Calculated properties

According to r²SCAN, Ta₃C₂ (P3̄m1) has a theoretical density of 14.75 g/cm3, an E_hull (compound itself excluded from the hull) of 24 meV atom⁻¹, a cohesive energy of 8.51 eV/atom and a density of states at the Fermi energy of 0.27 per eV per atom.
According to r²SCAN, ε-CoSi (nonmagnetic calculation) has a theoretical density of 6.87 g/cm3, a cohesive energy of 5.18 eV/atom and a density of states at the Fermi energy of 0.144 per eV per atom. In experiments on CoSi (P213), the density is 6.58 g/cm³.
At the r²SCAN level, YRuB₂ (Pnma) shows a theoretical density of 7.06 g/cm3, a cohesive energy of 6.35 eV/atom and a density of states at the Fermi energy of 0.635 per eV per atom.
At the r²SCANh level, Mg₃₂SnC₁₅ (Im3̄m) shows a theoretical density of 2.67 g/cm3 and an E_hull (compound itself excluded from the hull) of 222 meV atom⁻¹.
At the r²SCAN level, SnTe₃O₈ (Ia3̄) shows a theoretical density of 5.86 g/cm3, an E_hull (compound itself excluded from the hull) of -17 meV atom⁻¹ and a cohesive energy of 4.01 eV/atom. Experiment gives it a density of 6.04 g/cm³ (cubic, calculated from lattice parameter, X-ray density).
At the r²SCAN+rVV10 level, WGa₃₁Sb₂₄As₈ (Cm) shows a theoretical density of 5.66 g/cm3, an E_hull (compound itself excluded from the hull) of 69 meV atom⁻¹ and a cohesive energy of 3.22 eV/atom.
At the r²SCAN+rVV10 level, face-centered cubic Ni (nonmagnetic calculation) shows a theoretical density of 9.48 g/cm3, a cohesive energy of 4.79 eV/atom and a density of states at the Fermi energy of 3.385 per eV per atom. Measurements on Ni (Fm-3m) find a cohesive energy of 4.45 eV per atom. Measurements on Ni (fcc, Fm-3m) find a density of 8.9 g/cm³ (298 K).
According to r²SCAN+rVV10, InGaS₃ (Cmc2₁) has a theoretical density of 4.18 g/cm3, an E_hull (compound itself excluded from the hull) of -9 meV atom⁻¹ and a cohesive energy of 3.77 eV/atom.
At the r²SCAN+rVV10 level, double perovskite Ba₂MgTeO₆ shows a theoretical density of 6.52 g/cm3, an E_hull (compound itself excluded from the hull) of -91 meV atom⁻¹ and a cohesive energy of 5.19 eV/atom.
At the r²SCAN level, Mo32Si16S (I-42m) (no spin) shows a theoretical density of 8.29 g/cm3, a cohesive energy of 5.51 eV/atom and a density of states at the Fermi energy of 0.671 per eV per atom.
At the r²SCAN+U+rVV10 level, Cu₃SiO₄ (I4̄2m) shows a theoretical density of 5.36 g/cm3 and an E_hull (compound itself excluded from the hull) of 96 meV atom⁻¹.
According to r²SCAN+rVV10, CuSn₂Sb₃ (P3̄m1) has a theoretical density of 7.29 g/cm3, an E_hull (compound itself excluded from the hull) of 92 meV atom⁻¹, a cohesive energy of 3.16 eV/atom and a density of states at the Fermi energy of 0.49 per eV per atom.
At the r²SCAN level, D022 WNi₃ shows a theoretical density of 12.90 g/cm3, an E_hull (compound itself excluded from the hull) of 28 meV atom⁻¹, a cohesive energy of 5.52 eV/atom and a density of states at the Fermi energy of 0.68 per eV per atom.
At the r²SCAN level, Y₄Pb₂C (I4/mmm) shows a theoretical density of 6.99 g/cm3, an E_hull (compound itself excluded from the hull) of -22 meV atom⁻¹, a cohesive energy of 5.01 eV/atom and a density of states at the Fermi energy of 0.07 per eV per atom.
According to r²SCAN+U, K₂V₃O₈ fresnoite has a theoretical density of 2.87 g/cm3 and an E_hull (compound itself excluded from the hull) of -16 meV atom⁻¹.
According to r²SCAN, Ta₂W₃ (I4/mmm) has a theoretical density of 18.25 g/cm3, an E_hull (compound itself excluded from the hull) of 38 meV atom⁻¹, a cohesive energy of 8.04 eV/atom and a density of states at the Fermi energy of 0.48 per eV per atom.